DFT results

Q: What does HSE06 give for the Mo1 Si6 Ta1 W1 (110) surface in No. 107 (4.5 Å film)?
A: The theoretical band gap is 0.0 eV.

Task: estimate the HSE06 result for the P2 Sb1 Sn4 (10-11) surface in No. 166 (3.5 Å film).
Answer: density of states within about 0.2 eV of the Fermi level 0.371 states/eV per atom

Q: What does PBEsol give for a neutral vacant Ni site in In1 Mg2 Ni3 in No. 194 (36-atom cell)?
A: The density of states within about 0.4 eV of the Fermi level is 0.684 states/eV per atom.

Task: estimate the BEEF-vdW result for Ta5Nb2N7 in P-6m2.
Answer: formation energy -1.1 eV/atom